First-principles data

zinc silicon nitride (P21/c, no. 14), at a pressure of 5 GPa
functional: PBE0@PBE
calculated band gap Eg: 5.60 eV